{"formula": "GeSi2", "sg": "C2/c, No. 15", "case": "-3.6% biaxial strain in the (001) plane", "xc": "mBJ", "electron effective mass [m_e]": 0.29}
{"formula": "CdPbF4", "sg": "P4/mmm, No. 123", "xc": "PBE", "mean atomic volume [Å³/atom]": 15.7}
{"formula": "In8P3As2Sb3", "sg": "P3m1", "xc": "PBE", "mean atomic volume [Å³/atom]": 30.8}
{"formula": "ScGe2SbS5", "case": "two-dimensional crystal, +1% biaxial strain in its plane", "xc": "PBE", "E_strain [meV per atom]": 1.373, "avg. in-plane σ2D (tension > 0) [N/m]": 1.800}
{"formula": "CdSnPbSe3", "sg": "I4mm, No. 107", "case": "at 2 GPa", "xc": "PET-MAD-S 1.6 (machine-learned potential)", "mean atomic volume [Å³/atom]": 25.9}
{"formula": "Sn4ZrS8Se2", "sg": "P3m1, No. 156", "xc": "PET-MAD-S 1.6+D3(BJ) (machine-learned potential)", "wavenumber of the lowest-lying optical phonon at the Brillouin zone centre (negative if imaginary) [cm^-1]": 15.18}
{"formula": "Re2K3OBr10", "sg": "I4/mmm, No. 139", "case": "-2% uniaxial strain along [001]", "xc": "PBEsol", "mean transverse strain ε_trans [%]": 0.878}
{"formula": "GaSc2Y2N5", "sg": "R3m, No. 160", "case": "-2% biaxial strain in the (0001) plane", "xc": "PBEsol", "mean atomic volume [Å³/atom]": 11.7}